Calculated properties

## Pt2Ni2SiGe3 (Pm), +3.38% shear strain between [001] and [010]
MACE-MPA-0 (machine-learned potential) results
energy difference ΔE with respect to the unstrained lattice: 2.378 meV per atom
shear stress: 1.500 GPa

## Ge4SSe2Te (Pm, #6), +1.5% uniaxial deformation along [100]
r2SCAN+rVV10 results
energy difference ΔE with respect to the unstrained lattice: 0.292 meV per atom
applied uniaxial stress (σ > 0 for tension): 0.336 GPa

## Sn2PbSSe2 (P-3m1, #164), -3.6% biaxial strain in (11-20), no Poisson relaxation
PET-OMat-S (machine-learned potential) results
energy difference ΔE with respect to the unstrained lattice: 27.29 meV per atom
mean biaxial stress (tension positive): -4.797 GPa

## MgSiO3 (magnesium metasilicate) (C2/m, #12), +4.5% biaxial strain in (001), no Poisson relaxation
rigid-ion Morse (force field) results
energy difference ΔE with respect to the unstrained lattice: 39.12 meV per atom
mean biaxial stress (tension positive): 12.08 GPa

## ruthenium arsenide RuAs4 (P21/c, #14), (100) in-plane biaxial strain of -1%
PBE results
energy difference ΔE with respect to the unstrained lattice: 2.332 meV per atom
mean biaxial stress (tension positive): -1.902 GPa

## SiO2 (Pccn), +0.8% biaxial strain in the (100) plane
MACE-MPA-0 (machine-learned potential) results
energy difference ΔE with respect to the unstrained lattice: 1.126 meV per atom
mean biaxial stress (tension positive): 1.613 GPa

## 3R-WS2 (R3m), +1.6% uniaxial strain along [11-20]
MACE-MPA-0+D3(BJ) (machine-learned potential) results
energy difference ΔE with respect to the unstrained lattice: 3.446 meV per atom
applied uniaxial stress (σ > 0 for tension): 3.831 GPa

## La-123 (La-123), -2% uniaxial deformation along [001]
PBE results
energy difference ΔE with respect to the unstrained lattice: 2.385 meV per atom
applied uniaxial stress (σ > 0 for tension): -2.576 GPa

## intermetallic Ni3Fe (R-3m, #166), +1% biaxial strain in (11-20), no Poisson relaxation
EAM (force field) results
energy difference ΔE with respect to the unstrained lattice: 3.558 meV per atom
mean biaxial stress (tension positive): 5.125 GPa

## ordered Sc0.8Al0.2N (R-3m, #166), (0001) in-plane biaxial strain of +2%
PBE results
energy difference ΔE with respect to the unstrained lattice: 12.47 meV per atom
mean biaxial stress (tension positive): 9.092 GPa

## Hf3Zr3Al6C10 (P3m1), +1.5% biaxial strain in the (11-20) plane
PET-OMAD-S (machine-learned potential) results
energy difference ΔE with respect to the unstrained lattice: 6.545 meV per atom
mean biaxial stress (tension positive): 5.777 GPa

## ordered Ge0.25Si0.75 (R3m, #160), (0001) in-plane biaxial strain of +3%
GFN1-xTB (tight binding) results
energy difference ΔE with respect to the unstrained lattice: 19.87 meV per atom
mean biaxial stress (tension positive): 4.396 GPa